Simulation summary

an extra Al atom in hydrogenated amorphous silicon, with 10% H, charge +1, mean over cells
functional: DD-PBE0 on r²SCAN geometries
remark: not checked against measurements; a learned potential made the glass; an electronic state is unsure; a saddle is unconfirmed
Em (10 Å, from lowest-energy site): 2.13 eV

borosilicate glass with 4 B per 15 Si and one extra Li atom, q = +1, mean over supercells
functional: PBEsol on r²SCAN geometries
remark: not checked against measurements; the glass is a bond-switching model
Em (10 Å, from lowest-energy site): 0.59 eV

interstitial Co atom in porous organosilicate glass (SiCOH) with two methyls per three Si atoms, q = +1, mean over supercells
functional: HSE06 on r²SCAN geometries
remark: not checked against measurements; the glass is a bond-switching model; a saddle is unconfirmed; a lower path may be missing
Em (10 Å, from lowest-energy site): 0.84 eV

excess Mg atom in non-crystalline Al3O3N, q = +2, mean over supercells
functional: DFT (r2SCAN)
remark: not checked against measurements; a learned potential made the glass; a lower path may be missing
Em (10 Å, from lowest-energy site): 2.61 eV

interstitial K in a-SiCN:H with 21 at.% H, q = 0, mean over supercells
functional: HSE06 on r²SCAN geometries
remark: not checked against measurements; the glass is a bond-switching model; charge or spin leaves the guest in some cells; the guest binds to a flaw of the glass in some cells; a lower path may be missing
Em (10 Å, from lowest-energy site): 2.73 eV

an extra K atom in organosilicate glass (SiCOH) with CH2 as a quarter of its bridges, charge +1, mean over cells
functional: PBEsol on r²SCAN geometries
remark: not checked against measurements; the glass is a bond-switching model
Em (10 Å, from lowest-energy site): 0.94 eV

excess Rh atom in non-crystalline HfSiO4, q = +1, mean over supercells
functional: DD-PBE0 on r²SCAN geometries
remark: not checked against measurements; a learned potential made the glass
Em (10 Å, from lowest-energy site): 1.19 eV

extra In atom in OSG (SiCOH) with a CH3:Si ratio of 1:3, q = +1, mean over supercells
functional: HSE06 on r²SCAN geometries
remark: not checked against measurements; the glass is a bond-switching model
Em (10 Å, from lowest-energy site): 0.57 eV

an extra Ru atom in amorphous SiOₓ with x = 1.5, charge 0, mean over cells
functional: HSE06 on r²SCAN geometries
remark: not checked against measurements; the glass is a bond-switching model; an electronic state is unsure; may be too low, as a lower state was found
Em (10 Å, from lowest-energy site): 4.26 eV

an extra K atom in amorphous InGaZnO4, charge +1, mean over cells
functional: DFT (r2SCAN)
remark: not checked against measurements; a learned potential made the glass; a lower path may be missing
Em (10 Å, from lowest-energy site): 3.05 eV

additional zinc atom in an a-C:H matrix with 36 atomic percent hydrogen, q = 0, mean over supercells
functional: PBEsol on r²SCAN geometries
remark: not checked against measurements; the glass is a bond-switching model; a lower path may be missing
Em (10 Å, from lowest-energy site): 1.72 eV

an extra Ru atom in amorphous ZrO2, charge +2, mean over cells
functional: PBEsol on r²SCAN geometries
remark: not checked against measurements; a learned potential made the glass; an electronic state is unsure; a lower path may be missing
Em (10 Å, from lowest-energy site): 3.33 eV